Simulation summary

amorphous Zn46In26Si15Ga13 oxide; r2SCAN meta-GGA (remark: a learned potential made the glass); ε(0) 12.6
amorphous Si75La25 oxide; r2SCAN meta-GGA (remark: a learned potential made the glass); ε(0) 8.17
melt-quenched amorphous hafnium yttrium aluminum oxide (Hf0.71Y0.22Al0.07O1.855); r2SCAN meta-GGA (remark: a learned potential made the glass); ε(0) 18.1
amorphous Al2O3-Li2O (26 mol% Li2O, balance Al2O3); r2SCAN meta-GGA (remark: a learned potential made the glass); ε(0) 7.82
melt-quenched amorphous Te-Si-Ge (18 at.% Si and 5 at.% Ge, balance Te); r2SCAN meta-GGA (remark: a learned potential made the glass); ε(0) 16.4
amorphous Al67Si16Ba12Sr5 oxide; r2SCAN meta-GGA (remark: a learned potential made the glass); ε(0) 8.85
melt-quenched amorphous boron silicon zinc aluminum oxide (B0.31Si0.3Zn0.27Al0.12O1.515); r2SCAN meta-GGA (remark: a learned potential made the glass); ε(0) 6.19
amorphous Hf50La38Al12 oxide; r2SCAN meta-GGA (remark: a learned potential made the glass); ε(0) 20.1